DFT results

## galena (PbS)
GW (G0W0 from LDA) results
theoretical smallest direct gap: 0.860 eV
experiment: smallest direct gap = 0.41 eV (rocksalt, 300 K, direct)

## Mn2AsPS6, sheet, +1.5% biaxial strain in its plane
SCAN results
net magnetization: 0.80 μB/atom

## Ca₃SiSe (Imma, no. 74)
GGA-PBEsol results
atomic volume: 29.9 Å³ per atom

## GeSi₃O₈ (P4̄, no. 81), +3% uniaxial strain along [100]
GGA-PBE results
remark: doubtful
hole conductivity effective mass (directional harmonic mean): 4.304 m0

## Hf₄Nb (P3̄m1, no. 164), at 0.5 GPa
PET-OMat-S (machine-learned potential) results
atomic volume: 21.6 Å³ per atom

## Sc₂Sb₄Te₉, two-dimensional crystal
GGA-PBEsol results
IP: 4.96 eV

## CuPt-ordered GaAlAs₂ (R3m, no. 160), -1% biaxial strain in the (0001) plane
GGA-PBE results
cell parameter a: 4.019 Å
c-axis lattice parameter: 19.97 Å
density: 4.396 g/cc
mean nearest-neighbour (NN) spacing: 2.469 Å
shortest As nearest-neighbour distance: 2.465 Å
maximum distance from As to its first-shell neighbors: 2.489 Å

## CdCl2, sheet, +1% biaxial strain in its plane
r²SCAN results
electron affinity (EA): 3.76 eV

## HgCd₃S₄ (P3m1, no. 156)
LDA results
remark: doubtful: the gap is so narrow that the bands may be inverted
CBM effective mass: 0.05 m0

## Sc₃GaAlN₅ (R3m, no. 160)
GGA-PBE results
remark: without LO-TO splitting
ω_max(Γ): 687 cm^-1

## InGaS2, sheet, +1.5% biaxial strain in its plane
HSE06@PBE results
remark: doubtful
IP: 6.95 eV

## cubic K₂PtBr₆, +3% biaxial strain in the (001) plane, other dimensions held
LDA results
lowest zone-centre optic mode frequency (negative when imaginary): -33.90 cm^-1